Simulation summary

At the r2SCAN meta-GGA level, rhombohedral Y8As4PSe3 (R-3m) shows a band centre from the Fermi level (filled shells, P 3p) of -3.24 eV, an electrons per atom (filled shells, Se 4p) of 4.7 and a band centre from the Fermi level (filled shells, Se 4p) of -4.88 eV.